First-principles data

Within DFT (PBEsol), InGa₆P₄Sb₃ in Cm (+1.5% uniaxial strain along [010]) is found to have an onset of strong absorption (10 per μm) of 1.614 eV, a reflectance at 589 nm of 43.99 %, a refractive index at 589 nm of 4.537, an extinction coefficient at 589 nm of 1.320, a refractive index at 193 nm of 0.876 and an extinction coefficient at 193 nm of 2.462.

Within MS1, RbFeCl₃ in Pm3̄m is found to have an energy of formation of -1.3 eV per atom.

Within DFT-LDA, Kr in Fm3̄m (at 2 GPa) is found to have a mean electron mass of 0.35 electron masses. Experiment gives Kr (solid, Fm-3m) at ambient pressure an electron mass of 0.5 m_e (from Wannier series of methyl iodide impurity, impurity absorption spectra).

Within HSE06 hybrid DFT, Cd2Zn3S3Te2 in R3m (on the lattice of Mg2Zn3S3Te2) is found to have a calculated band gap of 1.4 eV.